With LC-ωPBE-D3(BJ)/SMD//B3LYP-D4, we obtain for Ga-As bond breaking by H3PO4(aq) in GaAs modeled as a Ga(OH)2(H2O)-AsH2 cluster (plus 4 explicit H2O, etchant conc. 1 M, route beginning with attachment of the incoming group to the metal) (remark: this method missed its lab check; the metal has fewer neighbors than in many solids, so may react far more easily than its film; the metal may hold too few waters; ωB97M-V's barriers on metals are below measured ones) a Gibbs energy barrier at 25 °C (largest rise from the reactants or any minimum reached first) of 64.7 kJ/mol and a log10 of the Eyring rate per bond in s⁻¹ (25 °C, 1 mol/L of etchant) of 1.5.